margarosanite (PbCa2Si3O9) was studied in r2SCAN+rVV10, where its energy of formation equals -3.02 eV per atom.
Within r2SCAN, Zn2PtCa (Cmcm) is found to have an energy of formation of -0.66 eV per atom.
Within r2SCAN, MgLi4Si (P6/mmm) is found to have an energy of formation of -0.20 eV per atom.
Ta32ZnSr7O88 (P312) was studied in r2SCAN, where its energy of formation equals -3.18 eV per atom.